| Crystal | Case | Method | Remark | Result |
|---|---|---|---|---|
| slab model of the cubic ZrO2 (111) surface (Fm-3m, free-standing, 2 cation layers) | clean surface, symmetry-constrained | r2SCAN+rVV10 | not checked against measurements; keeps its phase only while its symmetry is held | ECN of cation layer 1 from each surface, averaged over the two sides 6.9 |
| aminated monoclinic HfO2(001) (bridging NH2: 3.8 nm⁻², bridging OH: 3.8 nm⁻²) | C atom (in C3H9Si; bonded to 3 H and Si; one of 3 alike) of the adsorbed product of the step N-H* + SiMe3(NMe2) → N-SiMe3* + HNMe2, θ = 0.95 nm⁻² | HSE06 ΔSCF on r2SCAN+rVV10 geometries | its lab check passed, but had no case like this; the surface is metastable, as it has a lower form; the product may have lower forms | binding energy Eb of the carbon 1s level with respect to the vacuum level of the surface without adsorbates (calibrated to one measured line) 288.54 eV |
| GaN in the NaCl (B1) structure containing 50% erbium on the metal sites | σ = 0, single SQS configuration, Ga24Er24N48 | DFT (LDA) | the same calculation in HSE06 missed its lab check; 4f levels left out | theoretical band-gap energy (counting any defect levels) 1.3 eV |
| gas-phase reaction H2O + SiH(NH2)3 → H2 + Si(OH)(NH2)3 | second reactant: a molecular model of a hydride on nitride; surface modeled: silicon nitride | PBE0-D3(BJ)//ωB97X-D3(BJ) | not checked against measurements | ΔrH(298 K) -101.2 kJ/mol |
| substrate-free Hf0.5Zr0.5O2 film with a thickness of 16 cation layers, cut parallel to the (110) plane of the polar Pca21 crystal | polar axis along c, alternating Hf and Zr planes, clean surfaces | r2SCAN+rVV10 | not checked against measurements; the k-mesh can miss a band edge | mean ionization potential (IP) of the top and bottom surfaces 5.83 eV; electron affinity χ (two-surface average) 1.83 eV; theoretical band-gap energy (counting any surface states) 4.0 eV |
| the gas-phase reaction Al(N(CH3)2)2(iPr-amd) → AlH(N(CH3)2)(iPr-amd) + CH3NCH2 | iPr-amd: N,N'-diisopropylacetamidinate | transition-state theory on ωB97M(2)//PBE0-D3(BJ) with Lindemann falloff | the same calculation in ωB97M-V missed its lab check on main-group rates | log10(k/s⁻¹) at 300 °C and 100 Pa N2 -7.6 |
| the transition state of the gas-phase ligand exchange TaF5 + Si2H6 → TaHF4 + SiH3SiH2F | singlet path | ωB97X-D3(BJ) | - | breaking Ta–F bond length 2.06 angstrom; bond order (Mayer) of the Ta–F bond undergoing cleavage 0.50; breaking Si–H bond length 1.72 angstrom; bond order (Mayer) of the Si–H bond undergoing cleavage 0.44; bond-forming Ta···H distance 1.89 angstrom; Mayer bond order of the forming Ta-H bond 0.50 |
| gas-phase dissociative ionization e⁻ + VO(OMe) → V(OMe) + O⁺ + 2 e⁻ | - | B2GP-PLYP-D3(BJ)//ωB97X-D3(BJ) | not checked against measurements | thermochemical reaction threshold ΔE(0 K) 20.34 eV |
| α-cristobalite SiO2(101) surface with 4.9 single silanol groups per nm² | O atom (in a molecule with no bond to the surface; bonded to C; accepting 2 H bonds from O) of intact adsorbed butanal, θ = 0.61 nm⁻² | r2SCAN on r2SCAN+rVV10 geometries | at best metastable, as a reacted form is lower | Bader effective charge of oxygen in the ground state -1.19 e; Bader charge of O with the core hole (hole charge included) -0.68 e; ΔN_Bader of the adsorbate (core-hole state minus ground state, overestimates charge transfer) 0.11 |
| carbon-doped oxide (SiCOH) with two CH3 for every three Si (amorphous Si27C18O45H54 model) | one HCl molecule, diffusion bottleneck in a single cell, its center 1.82 Å from the closest atom of the guest-free glass, closest contact d(H···H) = 2.24 Å | transition-state theory on r2SCAN+rVV10 | not checked against measurements; the glass is a bond-switching model; a lower path may be missing; uncertain by an order of magnitude or more; a real film may be far more permeable | common logarithm of that cell's permeation coefficient in mol/(m s Pa) for a dilute gas at 200 °C -15.3; common logarithm of that cell's permeation coefficient in mol/(m s Pa) for a dilute gas at 400 °C -15.0 |
| bare Pt(111) slab | one impact of a neutral 6.8 eV Xe atom, angle to normal: 30°, impact parameters: 1.00 Å and 1.90 Å (two top-layer Pt atoms), slab temperature: 0 K, depth origin: topmost host atom, positive downward | r2SCAN molecular dynamics | one trajectory, not a mean | r(projectile–nearest atom) at t = 1.3 fs 4.44 angstrom; r(projectile–nearest atom) at t = 24 fs 3.86 angstrom; r(projectile–nearest atom) at t = 44.4 fs 3.39 angstrom; r(projectile–nearest atom) at t = 64.9 fs 3.00 angstrom; r(projectile–nearest atom) at t = 86.4 fs 2.43 angstrom; r(projectile–nearest atom) at t = 107.2 fs 2.13 angstrom |
| a-InGaZnO4 (cooling rate 270 K/ps) | Zn atom (bonded to 4 O; 3.87 Å from the defect) at an O vacancy (charge 0; the missing O was bonded to 1 In, 2 Ga and 1 Zn; nearest metals In at 1.2 Å, Ga at 1.7 Å, Ga at 2.3 Å, Zn at 2.6 Å and In at 3.6 Å) | DFT (r2SCAN) | such values missed their lab check; a learned potential made the glass | QCC C_Q for Zn-67 30.2 MHz; EFG asymmetry parameter η 0.65 |
| one H sitting in an O vacancy of amorphous Ga-Zn oxide having Ga:Zn = 2:1 | mean value over the sites | HSE06 (relaxed in HSE06) + transition-state theory with r2SCAN prefactors | a learned potential made the glass; not checked against measurements | lg(k/s⁻¹) for the lowest-barrier H jump from metal to metal at 100 °C in charge state +1 -11.7; lg(k/s⁻¹) for the lowest-barrier H jump from metal to metal at 250 °C in charge state +1 -4.5; lg(k/s⁻¹) for the lowest-barrier H jump from metal to metal at 400 °C in charge state +1 -0.6 |
| R3m phase of InGaZnO4 with tin impurities occupying 4% of the gallium lattice sites (4.9×10²⁰ per cm³) | crystal with separate Ga and Zn layers, neutral dopants in a periodic supercell, undoped r2SCAN lattice parameters, without SOC | TASK on r2SCAN geometries | not checked against measurements | zone-folding-corrected Fermi velocity ratio vF(doped)/vF(undoped band) 0.99; spectral weight retained by the unfolded band at EF 90 %; Sn contribution to the band at the Fermi level 5.3 %; percentage contribution of the replaced atom to the undoped band at the Fermi level 0.8 % |
| zinc-blende BN | oxygen at an interstitial site (O_i) | DD-RSH-CAM | a lower state may be missing; this method missed its lab check on levels | photoluminescence linewidth at 300 K for recombination of a conduction-band electron with the defect in charge state +1 0.76 eV |
| gas-phase dissociation MoO2Cl(NMe2) → MoO2Cl + NMe2 | - | B2GP-PLYP-D3(BJ)//ωB97X-D3(BJ) | not checked against measurements | D_0 3.89 eV |